Simulation summary

Within r2SCAN meta-GGA, an O atom (bonded to 2 Ga and 1 Zn; 3.64 Å from the defect) at interstitial H (charge +1; as a hydroxyl; nearest metals Ga at 2.5 Å, Zn at 2.5 Å, Zn at 2.9 Å, In at 3.1 Å and In at 3.4 Å) in a-InGaZnO4 at a low density of 5.24 g/cm³ (remark: not checked against measurements; a learned potential made the glass; without the cell's charged background, about 0.2 eV higher per unit of positive charge; with the core hole its sign may differ) is found to have an initial-state O 1s binding-energy shift (relative to its element's mean in the defect-free film) of 0.16 eV and an initial-state O 1s binding-energy shift (relative to the same atom without the defect) of -0.06 eV.
Within rev-vdW-DF2 with HSE06 band edges, a N atom occupying an O lattice site in low quartz (silica) (with the pure elements as reservoirs) (remark: not checked against measurements) is found to have a formation energy with Fermi level in mid gap of 4.98 eV and a most stable charge with Fermi level in mid gap of -1 e.